First-principles data

At the GGA-PBEsol level, a (001) superlattice of rock-salt MgO and CaO (2 and 2 cation planes in turn, stress-free, space group P4/nmm, pseudocubic axes a ≤ b, single domain at 0 K and fixed strain) (remark: not checked against measurements; r2SCAN+rVV10 misses the rise in permittivity seen in real (Be,Mg)O films) shows a permittivity between fields of ±1 MV/cm (normal to the layers) of 11.6, a polarization induced by 1 MV/cm (normal to the layers) of 0.94 μC/cm² and an energy density stored at 1 MV/cm (normal to the layers) of 0.47 J/cm³.

According to GGA-PBEsol, rutile TiO2 ((001) film at -0.5% biaxial strain, space group P42/mnm, the ideal rutile cell's axes a ≤ b, single domain at 0 K and fixed strain) (remark: the same calculation in r2SCAN+rVV10 missed its lab check; its symmetry isn't settled; undoped rutile TiO2 comes out much too soft) has a permittivity between fields of ±1 MV/cm (normal to the film) of 385, a polarization induced by 1 MV/cm (normal to the film) of 34.04 μC/cm² and an energy density stored at 1 MV/cm (normal to the film) of 11.91 J/cm³.

According to GGA-PBEsol, Ruddlesden-Popper Sr$_{4}$Ti$_{3}$O$_{10}$ with 1 La_Sr + 1 Al_Ti in a supercell of 2 formula units (lowest arrangement found, stress-free, space group C2, the ideal Ruddlesden-Popper cell's axes a ≤ b, single domain at 0 K and fixed strain) (remark: the same calculation in r2SCAN+rVV10 missed its lab check; the soft mode is very sensitive to the pseudopotentials; its symmetry isn't settled) has a permittivity between fields of ±1 MV/cm (along a) of 125, a polarization induced by 1 MV/cm (along a) of 10.98 μC/cm² and an energy density stored at 1 MV/cm (along a) of 3.87 J/cm³.

At the GGA-PBEsol level, TiO$_{2}$:Be,Sb (rutile, 1 Be_Ti + 2 Sb_Ti in 8 f.u.) (most stable configuration found, fully relaxed cell, P1 symmetry, parent rutile axes a ≤ b, monodomain response at 0 K and fixed strain) (remark: the same calculation in r2SCAN+rVV10 missed its lab check; the rutile cell is partly reconstructed; the cell is polar, so this may be a frozen ferroelectric's response; undoped rutile TiO2 comes out much too soft) shows a permittivity between fields of ±1 MV/cm (along b) of 41.1, a polarization induced by 1 MV/cm (along b, in the stiffer sense) of 3.39 μC/cm², an energy density stored at 1 MV/cm (along b, in the stiffer sense) of 1.66 J/cm³, a polarization induced by 1 MV/cm (along b, in the softer sense) of 3.72 μC/cm² and an energy density stored at 1 MV/cm (along b, in the softer sense) of 1.88 J/cm³.